Calculated properties

With optB88-vdW//rev-vdW-DF2, we obtain for BH2OC(CH3)(CHC(CH3)(O))* → BHOC(CH3)(CHC(CH3)(O))* + H* on Mo(110) (remark: not checked against measurements) a ΔrE for separately adsorbed species of -0.15 eV. Calculations on the elementary step CH3NH2* + * → CH2NH2* + H* on Ru(10-15) with r2SCAN+rVV10//rev-vdW-DF2 (remark: not checked against measurements) yield a ΔrE for separately adsorbed species of -0.51 eV. Calculations on the reaction O-[C4H12NSi]* + Ta(NMe2)5 → O-Ta(NMe2)4* + [C4H12NSi]NMe2 (Ta(NMe2)5 = pentakis(dimethylamido)tantalum) at a full inhibitor layer of bis(dimethylamino)dimethylsilane (bound by SiMe2(NMe2)2 + H* → SiC4H12N* + C2H7N; 2.1 per nm²), less one molecule per cell, on amorphous SiO2 with 4.1 OH per nm² (1.45 nm² cell) with optB88-vdW//r2SCAN+rVV10 (remark: not checked against measurements; one patch of a glass that a learned potential made; the reference layer relaxed to a lower form; the slab has a lower form) yield a ΔE_rxn (separated reactants → adsorbed products) of -0.16 eV and a reaction energy from the separated reactants to the separated products of -0.12 eV.